Calculated properties

InGaZnO4 quenched into the amorphous state at 270 K ps⁻¹, O atom (bonded to 1 In, 1 Ga and 1 Zn; 3.41 Å from the defect) at an O vacancy (charge 0; the missing O was bonded to 1 In, 1 Ga and 1 Zn; nearest metals Ga at 1.6 Å, In at 2.4 Å, Zn at 2.5 Å, Zn at 2.8 Å and In at 3.0 Å)
functional: HSE06 on r2SCAN geometries
remark: such values missed their lab check; a learned potential made the glass; it may ionize in a larger cell
¹⁷O quadrupolar coupling constant C_Q: 5.23 MHz